| Crystal | Space group | Functional | Result |
|---|---|---|---|
| LaPt2ZnAg | F222, No. 22 | PET-MAD-S 1.6 (machine-learned potential) | maximum zone-centre vibrational frequency of the computational cell 181.7 1/cm; energy of mixing ΔE_mix (reference states: LaPt2Zn2 and LaPt2Ag2, both in space group I4/mmm) 27.9 meV/atom |
| ordered NaMg0.5Zn0.5Sb0.75As0.25 | Fmm2, No. 42 | PET-OMAD-S (machine-learned potential) | maximum zone-centre vibrational frequency of the computational cell 277.7 1/cm |
| Al2CTe | P-4m2, No. 115 | PET-OMat-S (machine-learned potential) | maximum zone-centre vibrational frequency of the computational cell 609.0 1/cm |
| ordered Mg0.5Cd0.5SiSb2 | I-4, No. 82 | HSE06 | maximum zone-centre vibrational frequency of the computational cell 346.5 1/cm |